Q: What does DFT-PBEsol give for Pt3Pd3Ag3In2Ga [Cmm2] (remark: without LO-TO splitting)?
A: The highest Γ-point phonon frequency is 202 cm⁻¹.

Q: What does DFT-r2SCAN give for orthorhombic TiGeO4 [#65] (under 10 GPa pressure) (remark: without LO-TO splitting)?
A: The highest Γ-point phonon frequency is 874 cm⁻¹.

Q: What does DFT-r2SCAN give for B2 NiMn [Pm-3m] (-0.8% uniaxial strain along [110]) (remark: without LO-TO splitting)?
A: The highest Γ-point phonon frequency is 264 cm⁻¹.

Q: What does MACE-MPA-0 (machine-learned potential) give for Ba2RuGaO6 [Fm-3m] (remark: not the ground state; without LO-TO splitting)?
A: The highest Γ-point phonon frequency is 663 cm⁻¹.

Q: What does DFT-HSE06 give for rhombohedral AlPtO2 [#166] (remark: without LO-TO splitting)?
A: The highest Γ-point phonon frequency is 813 cm⁻¹.

Task: estimate the DFT-HSE06 result for AlB2-type vanadium diboride (-1.5% uniaxial strain parallel to [0001]) (remark: without LO-TO splitting).
Answer: highest Γ-point phonon frequency 959 cm⁻¹

Q: What does MACE-MPA-0 (machine-learned potential) give for tetragonal potassium metaborate (KBO2) [#122] (remark: without LO-TO splitting)?
A: The highest Γ-point phonon frequency is 991 cm⁻¹.

Task: estimate the HSE12s+SOC result for B19 TiPt [Pmma] (+4.5% uniaxial strain along [001]) (remark: without LO-TO splitting).
Answer: highest Γ-point phonon frequency 272 cm⁻¹

Q: What does DFT-HSE06 give for Ir2Al3 [I4/mmm] (remark: without LO-TO splitting)?
A: The highest Γ-point phonon frequency is 425 cm⁻¹.

Task: estimate the r2SCAN+D3(BJ)-ATM result for YScGa2N4 [P4mm] (remark: without LO-TO splitting).
Answer: highest Γ-point phonon frequency 800 cm⁻¹

Q: What does DFT-r2SCAN give for orthorhombic Al2TaTi [#65] (remark: without LO-TO splitting)?
A: The highest Γ-point phonon frequency is 339 cm⁻¹.

Q: What does r2SCAN+D3(BJ) give for K2ThBr6 [P-31m] (+2% uniaxial strain along [11-20]) (remark: without LO-TO splitting)?
A: The highest Γ-point phonon frequency is 177 cm⁻¹.

Q: What does DFT-HSE06 give for FeB-type hafnium monosilicide (remark: without LO-TO splitting)?
A: The highest Γ-point phonon frequency is 410 cm⁻¹.

Q: What does DFT-r2SCAN give for monoclinic Cd2Si2PSbAs2 [#5] (-1% uniaxial strain parallel to [010]) (remark: without LO-TO splitting)?
A: The highest Γ-point phonon frequency is 447 cm⁻¹.

Task: estimate the DFT (LDA) result for TiMnRhSn [F-43m] (remark: without LO-TO splitting).
Answer: highest Γ-point phonon frequency 247 cm⁻¹

Q: What does vdW-DF-cx give for trigonal InCdMoF6 [#149] (remark: without LO-TO splitting)?
A: The highest Γ-point phonon frequency is 464 cm⁻¹.